Calculated properties

* Al(N(CH3)2)2* dissociation to Al(N(CH3)2)* + N(CH3)2* on the mixed Al/Co termination of CoAl(110): optB88-vdW//rev-vdW-DF2 (remark: this method puts whole depositions too far uphill) ΔE_rxn (species adsorbed separately) 0.17 eV